PBEsol ΔSCF on r²SCAN+rVV10 geometries gives a surface Ti atom (bonded to 3 O, and to O and C of the adsorbate; 0.7 Å above the adsorbate-free surface's top heavy atom) beside intact adsorbed hexafluoroacetylacetone (enol) on TiN(111) with a mixed O/OH termination (O:OH = 2:1) filling all sites of the next N layer (surface concentration Γ = 1.08 nm⁻²) (remark: its lab check passed, but had no case like this; an idealized termination; a bond of the surface opens) a ΔE$_{B}$(Ti 2p3/2) relative to the substrate line of 0.66 eV.